Simulation summary

* Cu2CdSiSSe3 (Cm), +1.6% uniaxial strain along [100]: r2SCAN+rVV10 energy relative to the unstrained cell 1.249 meV/atom, uniaxial stress, positive in tension 1.178 GPa